{"formula": "cubic Y2O3", "sg": "Ia-3", "case": "Fe on Y's site, on the Y site with 6 O neighbours at a mean 2.28 Å, net spin 4 μB at charge -1 and 3 μB at charge -2, in a metastable form at charge -1", "xc": "DFT-r2SCAN", "remark": "a real capture probably passes through an excited state; such barriers missed their lab check, and real ones can be far lower", "classical capture barrier from the configuration-coordinate curves (electron capture at charge -1) [eV]": 0.12}